Simulation summary

We ran GGA-PBEsol on TaNbMn (Imma) and found that its lattice constant a is 5.128 Å, its lattice constant b is 5.257 Å, its lattice constant c is 6.898 Å, its density is 11.74 g/cm³ and its mean distance to the nearest neighbour is 2.624 Å.